First-principles data

Within ωB97M-V/SMD//B3LYP-D4, the third transition state in the aqueous cleavage of the Si-O bond of Si(OH)3-OSi(OH)3 (a cluster model of SiO2) by HF with acetic acid (3 further explicit waters, etchant at 1 mol/L, its parts already together, associative path; at this point: Si-O breaks) is found to have a Wiberg bond order between the central Si and the leaving O of 0.21, a charge of the central Si in Knizia's intrinsic atomic orbital scheme of 1.97 e and a charge of the departing O atom in the intrinsic atomic orbital basis of -0.87 e.